Simulation summary

At the harmonic transition-state theory on rev-vdW-DF2 level, Rh(CH2CHCH2)(CO)(ads) → Rh(CO)(ads) + CH2CHCH2(ads) on Rh(211) (remark: this method missed its lab check on barriers; no saddle, and the path may rise further) shows a log10(k1/s⁻¹), forward step, T = 200 °C of 11.9, a log10(k1/s⁻¹), forward step, T = 300 °C of 12.0, a log10(k1/s⁻¹), forward step, T = 400 °C of 12.1 and a 300 °C reverse rate constant per site at unit coverages, log10(k/s⁻¹) of 10.6. According to harmonic transition-state theory on rev-vdW-DF2, CCHCCCH(C)O(ads) → CCHCC(ads) + CCHO(ads) on Ru(10-15) (remark: this method missed its lab check on barriers) has a log10(k1/s⁻¹), forward step, T = 200 °C of 8.6, a log10(k1/s⁻¹), forward step, T = 300 °C of 9.5, a log10(k1/s⁻¹), forward step, T = 400 °C of 10.1 and a 300 °C reverse rate constant per site at unit coverages, log10(k/s⁻¹) of -1.1. At the harmonic transition-state theory on r2SCAN+rVV10//rev-vdW-DF2 level, the reaction IrCp(CO)2* + O* → Ir(CO)2* + cyclo[CH(O)CHCHCHCH]* on Ir(111) (remark: the same calculation in rev-vdW-DF2 missed its lab check on barriers; the saddle is only one stage's, and another may be higher; DFT didn't follow the whole path) shows a log10 of the forward rate constant in s⁻¹ at 200 °C, per site at unit coverages of -3.8, a log10 of the forward rate constant in s⁻¹ at 300 °C, per site at unit coverages of -0.7, a log10 of the forward rate constant in s⁻¹ at 400 °C, per site at unit coverages of 1.4 and a 300 °C reverse rate constant per site at unit coverages, log10(k/s⁻¹) of 1.4. At the harmonic transition-state theory on RPBE//rev-vdW-DF2 level, F transfer from Al(CH3CH(CH2)CH3)3F* to the Al-terminated γ-TiAl(110) surface to give Al(CH3CH(CH2)CH3)3* and F* (remark: only an estimate, as no saddle converged) shows a log10(k1/s⁻¹), forward step, T = 200 °C of 1.4, a log10(k1/s⁻¹), forward step, T = 300 °C of 3.4, a log10(k1/s⁻¹), forward step, T = 400 °C of 4.8 and a 300 °C reverse rate constant per site at unit coverages, log10(k/s⁻¹) of 11.4. According to harmonic transition-state theory on RPBE//rev-vdW-DF2, SiF2(CH3)2(ads) → SiF(CH3)2(ads) + F(ads) on the Mo(110) surface (remark: the reactant is unbound in this method, so this means little) has a log10(k1/s⁻¹), forward step, T = 200 °C of 0.2, a log10(k1/s⁻¹), forward step, T = 300 °C of 2.0 and a log10(k1/s⁻¹), forward step, T = 400 °C of 3.3. According to harmonic transition-state theory on RPBE//rev-vdW-DF2, the Langmuir–Hinshelwood step AlH3Cl* + WCl4* → WHCl4* + AlH2Cl* on W(110) (remark: only an estimate, as no saddle converged) has a log10 of the forward rate constant in s⁻¹ at 200 °C, per site at unit coverages of 4.9, a log10 of the forward rate constant in s⁻¹ at 300 °C, per site at unit coverages of 6.3, a log10 of the forward rate constant in s⁻¹ at 400 °C, per site at unit coverages of 7.3 and a 300 °C reverse rate constant per site at unit coverages, log10(k/s⁻¹) of 4.5. According to harmonic transition-state theory on optB88-vdW//rev-vdW-DF2, the reaction SiClF* → SiCl* + F* on Si-terminated CoSi2(111) (remark: the same calculation in rev-vdW-DF2 missed its lab check on barriers) has a log10(k1/s⁻¹), forward step, T = 200 °C of 3.0, a log10(k1/s⁻¹), forward step, T = 300 °C of 4.7, a log10(k1/s⁻¹), forward step, T = 400 °C of 5.9 and a 300 °C reverse rate constant per site at unit coverages, log10(k/s⁻¹) of 7.5. According to harmonic transition-state theory on rev-vdW-DF2, NH2* + O* → NH* + OH* on the Si-terminated (10-11) surface of hexagonal MoSi2 (remark: this method missed its lab check on barriers) has a log10 of the forward rate constant in s⁻¹ at 200 °C, per site at unit coverages of 2.5, a log10 of the forward rate constant in s⁻¹ at 300 °C, per site at unit coverages of 4.5, a log10 of the forward rate constant in s⁻¹ at 400 °C, per site at unit coverages of 5.9 and a 300 °C reverse rate constant per site at unit coverages, log10(k/s⁻¹) of 8.0. At the harmonic transition-state theory on RPBE//rev-vdW-DF2 level, *CH3CH2C → *CH3CHC + *H on Al3Ta(110) (Al-terminated) shows a log10(k1/s⁻¹), forward step, T = 200 °C of -0.1, a log10(k1/s⁻¹), forward step, T = 300 °C of 2.1, a log10(k1/s⁻¹), forward step, T = 400 °C of 3.7 and a 300 °C reverse rate constant per site at unit coverages, log10(k/s⁻¹) of 5.2. At the harmonic transition-state theory on optB88-vdW//rev-vdW-DF2 level, the reaction TiH(N(CH3)2)2Cl* → Ti(N(CH3)2)2Cl* + H* on Al-terminated Al3Ti(110) (remark: the same calculation in rev-vdW-DF2 missed its lab check on barriers) shows a log10(k1/s⁻¹), forward step, T = 200 °C of 5.8, a log10(k1/s⁻¹), forward step, T = 300 °C of 7.2, a log10(k1/s⁻¹), forward step, T = 400 °C of 8.2 and a 300 °C reverse rate constant per site at unit coverages, log10(k/s⁻¹) of 8.4. At the harmonic transition-state theory on r2SCAN+rVV10//rev-vdW-DF2 level, the elementary step Ni(CH2CHCH2)* → Ni(CH2CHCH)* + H* at the Ni/Si-terminated (111) surface of NiSi (remark: the same calculation in rev-vdW-DF2 missed its lab check on barriers; the barrier may be too low, as DFT didn't follow the whole path) shows a log10(k1/s⁻¹), forward step, T = 200 °C of 1.5, a log10(k1/s⁻¹), forward step, T = 300 °C of 3.5, a log10(k1/s⁻¹), forward step, T = 400 °C of 4.9 and a 300 °C reverse rate constant per site at unit coverages, log10(k/s⁻¹) of 0.4. According to harmonic transition-state theory on RPBE//rev-vdW-DF2, the reaction Cu(acac)* + O* → Cu* + CH3C(O)2CHC(CH3)O* on Cu(111) (acac: acetylacetonate) (remark: the saddle is only one stage's, and another may be higher; DFT didn't follow the whole path) has a log10 of the forward rate constant in s⁻¹ at 200 °C, per site at unit coverages of -8.9, a log10 of the forward rate constant in s⁻¹ at 300 °C, per site at unit coverages of -5.5, a log10 of the forward rate constant in s⁻¹ at 400 °C, per site at unit coverages of -3.0 and a 300 °C reverse rate constant per site at unit coverages, log10(k/s⁻¹) of 9.9. At the harmonic transition-state theory on RPBE//rev-vdW-DF2 level, *SiBr3 → *SiBr2 + *Br on t-WSi2(112) (tetragonal phase, Si-terminated) (remark: the saddle has no imaginary mode on a rigid slab; the saddle is mainly another motion than the bond's breaking) shows a log10(k1/s⁻¹), forward step, T = 200 °C of 7.2, a log10(k1/s⁻¹), forward step, T = 300 °C of 8.1, a log10(k1/s⁻¹), forward step, T = 400 °C of 8.7 and a 300 °C reverse rate constant per site at unit coverages, log10(k/s⁻¹) of 5.1. According to harmonic transition-state theory on RPBE//rev-vdW-DF2, the elementary step CO2* → CO* + O* at the Al/Ir-terminated (110) surface of IrAl (remark: the reactant is unbound in this method, so this means little) has a log10(k1/s⁻¹), forward step, T = 200 °C of 12.1, a log10(k1/s⁻¹), forward step, T = 300 °C of 12.4 and a log10(k1/s⁻¹), forward step, T = 400 °C of 12.6.